PBEsol (partly with r²SCAN force constants) predicts that α-Ga2O3 (space group R-3c) has a phonon cutoff frequency of 20.4 THz, a slow S-wave velocity VS2 averaged over propagation directions of 3.70 km/s, a fast S-wave velocity VS1 averaged over propagation directions of 4.10 km/s and an orientation-averaged P-wave velocity VP of 7.47 km/s.